Simulation summary

Rb4SeTe [R-3m]; LDA; ΔHf: -1.17 eV per atom
Y4TiAl5 [P4/mmm, No. 123]; r2SCAN; ΔHf: -0.42 eV per atom
V8Pd [I4/mmm, No. 139]; LDA (remark: doubtful: it includes the strain energy of another functional's geometry); ΔHf: -0.08 eV per atom
SrPt2ZnAl [I-4m2]; PBEsol; ΔHf: -0.79 eV per atom
Zn3AsI3 [Pm, No. 6]; PBEsol; ΔHf: -0.53 eV per atom
LaInS2 [R3m, No. 160]; LDA (remark: doubtful: it includes the strain energy of another functional's geometry); ΔHf: -1.42 eV per atom
Cd4SnTe5 [R3m, No. 160]; MACE-MPA-0+D3(BJ) (machine-learned potential); ΔHf: -0.27 eV per atom
Zn2HfSnO6 [R3, No. 146]; r²SCAN+D3(BJ)-ATM; ΔHf: -2.28 eV per atom
Y3PdCd2 [P4/mmm, No. 123]; HSE06; ΔHf: -0.62 eV per atom
half-Heusler MgAuSn; MS2; ΔHf: -0.49 eV per atom
Zr2TaVN4 [P3m1, No. 156]; LDA; ΔHf: -1.71 eV per atom
La2AlNiO6 [C2/m]; HSE06; ΔHf: -2.88 eV per atom
Mn6Al2GaSi3 [Immm, No. 71]; r2SCAN; ΔHf: -0.26 eV per atom
Co2Ag3 [R-3m, No. 166]; HSE06 (remark: doubtful: it relaxed to a cell whose proportions differ from the given one's by over 8%); ΔHf: 0.12 eV per atom
ZnNbF6 [P312]; MS1 (remark: doubtful: it includes the strain energy of another functional's geometry); ΔHf: -2.61 eV per atom
Zr3Sc3Ru2Pt4 [I4/mmm, No. 139]; r²SCAN+D3(BJ)+SOC; ΔHf: -1.02 eV per atom
CuHfN2 [P3m1, No. 156]; r²SCAN+rVV10; ΔHf: -0.79 eV per atom
InGaAl2P4 [P-4m2]; LDA (remark: doubtful: it includes the strain energy of another functional's geometry); ΔHf: -0.44 eV per atom
Sc2Ga3AlN6 [Cmmm, No. 65]; SCAN (remark: doubtful: it includes the strain energy of another functional's geometry); ΔHf: -0.97 eV per atom
MgCdO2 [Pmmn]; r2SCAN; ΔHf: -2.08 eV per atom
Rb4SeSO6 [P3m1, No. 156]; SevenNet-0 (machine-learned potential); ΔHf: -1.61 eV per atom
FeAs2O [Pmc21, No. 26]; r²SCAN+D3(BJ); ΔHf: -0.45 eV per atom
ZrZnAl2 [P4/mmm, No. 123]; RPA@r²SCAN; ΔHf: -0.50 eV per atom
Cd3Mg2S3Se2 [R3m, No. 160]; r2SCAN; ΔHf: -1.09 eV per atom
Y2AlInO6 [P21/c, No. 14]; r²SCAN+rVV10; ΔHf: -3.28 eV per atom
HfZrN2O [I4mm, No. 107]; PBEsol; ΔHf: -2.29 eV per atom
SrPbSe2 [R-3m, No. 166]; PBEsol; ΔHf: -1.29 eV per atom
CsNaIn2O2 [Cm, No. 8]; r²SCAN+D3(BJ) (remark: doubtful: it includes the strain energy of another functional's geometry); ΔHf: -1.19 eV per atom
Ti2NbCoIr2Al6 [Amm2, No. 38]; r2SCAN; ΔHf: -0.65 eV per atom
In2Ga4TeS3Se2 [Cm, No. 8]; rev-vdW-DF2 (remark: doubtful: it includes the strain energy of another functional's geometry); ΔHf: -0.53 eV per atom
YScAl4 [F-43m]; r2SCAN; ΔHf: -0.56 eV per atom
RuCuAl4 [R-3m, No. 166]; HSE06 (remark: doubtful: it includes the strain energy of another functional's geometry); ΔHf: -0.30 eV per atom